First-principles data

- MgMnIrPt (space group F-43m): LDA (VWN) (remark: not the ground state) net magnetization 1.02 μ_B/atom
- TiCu2Al (space group Pm-3m): PBEsol net magnetization 0.15 μ_B/atom
- Co2NiSiO4 (space group Fmm2): r²SCAN net magnetization 0.75 μ_B/atom
- RbCrTeO6 (space group P312), under an applied pressure of 15 GPa: PBEsol net magnetization 0.11 μ_B/atom
- FeCl2F6 (space group R-3), under an applied pressure of 3 GPa: rev-vdW-DF2 net magnetization 0.22 μ_B/atom
- Ba3IrO6 (space group C2/m): PBEsol net magnetization 0.30 μ_B/atom
- BeMnS2 (space group I-42d), at 4.5 GPa: DSH net magnetization 0.00 μ_B/atom
- KNiGaF6 (space group P312), magnetic ordering: 120° spiral: LDA net magnetization 0.00 μ_B/atom
- HoSb2O4Cl (space group P4/mmm): PBEsol net magnetization 0.50 μ_B/atom
- Pt3RuNi4 (space group Pmm2): PBEsol net magnetization 0.28 μ_B/atom
- FeMnS3 (space group P21/m): LDA net magnetization 0.59 μ_B/atom
- CrMoN2 (space group P4/mmm), under an applied pressure of 6 GPa: PBEsol+SOC net magnetization 0.45 μ_B/atom